First-principles data

Within HSE, SbSeI (Pnma) is found to have an ε_inf of 9.41, a refractive index of 3.07, an optical birefringence of 0.917, a sub-bandgap reflectance of 0.258 and an electronic polarisability of 16.9 Å³ per formula unit.
AgNa2Sb (Cmcm) was studied in HSE, where its ε_inf equals 9.93, its refractive index equals 3.15, its optical birefringence equals 0.784, its sub-bandgap reflectance equals 0.268 and its electronic polarisability equals 18.4 Å³ per formula unit.
AlSiAsS (P3m1) was studied in HSE, where its ε_inf equals 6.94, its refractive index equals 2.63, its optical birefringence equals 0.563, its sub-bandgap reflectance equals 0.202 and its electronic polarisability equals 14.4 Å³ per formula unit.
RbGe3TaO9 (P-6c2) was studied in r²SCAN, where its ε_inf equals 3.02, its lattice contribution to the permittivity ε_latt equals 5.99, its refractive index equals 1.74, its optical birefringence equals 0.074, its sub-bandgap reflectance equals 0.073 and its electronic polarisability equals 21.2 Å³ per formula unit.
TiSnO4 (I-4m2) was studied in HSE, where its ε_inf equals 4.40, its refractive index equals 2.10, its optical birefringence equals 0.036, its sub-bandgap reflectance equals 0.126 and its electronic polarisability equals 9.60 Å³ per formula unit.
Within r²SCAN, CaHfS3O12 (R3c) is found to have an ε_inf of 2.42, a lattice contribution to the permittivity ε_latt of 4.20, a refractive index of 1.56, an optical birefringence of 0.005, a sub-bandgap reflectance of 0.047 and an electronic polarisability of 20.9 Å³ per formula unit.
Within r²SCAN, ZnTeO3 (Pbca) is found to have an ε_inf of 4.00, a lattice contribution to the permittivity ε_latt of 7.76, a refractive index of 2.00, an optical birefringence of 0.187, a sub-bandgap reflectance of 0.111 and an electronic polarisability of 8.59 Å³ per formula unit.
Within r²SCAN, CdCu2SiTe2S2 (C2) is found to have an ε_inf of 8.74, a lattice contribution to the permittivity ε_latt of 2.62, a refractive index of 2.96, an optical birefringence of 0.125, a sub-bandgap reflectance of 0.245 and an electronic polarisability of 32.0 Å³ per formula unit.
Within HSE, Ga3LaCaO7 (Cmm2) is found to have an ε_inf of 3.28, a refractive index of 1.81, an optical birefringence of 0.044, a sub-bandgap reflectance of 0.083 and an electronic polarisability of 17.2 Å³ per formula unit.
Fe2Li3Na3F12 (Ia-3d) was studied in r2SCAN+U and HSE06, where its ε_inf equals 2.03, its lattice contribution to the permittivity ε_latt equals 4.10, its refractive index equals 1.42, its optical birefringence equals 0.000, its sub-bandgap reflectance equals 0.031 and its electronic polarisability equals 14.2 Å³ per formula unit.
Fe11O12 (P-1) was studied in r2SCAN+U and HSE06, where its ε_inf equals 5.72, its lattice contribution to the permittivity ε_latt equals 12.0, its refractive index equals 2.39, its optical birefringence equals 0.244, its sub-bandgap reflectance equals 0.168 and its electronic polarisability equals 34.7 Å³ per formula unit.
VBO4 (I-4) was studied in r²SCAN, where its ε_inf equals 3.43, its lattice contribution to the permittivity ε_latt equals 3.94, its refractive index equals 1.85, its optical birefringence equals 0.011, its sub-bandgap reflectance equals 0.089 and its electronic polarisability equals 8.97 Å³ per formula unit.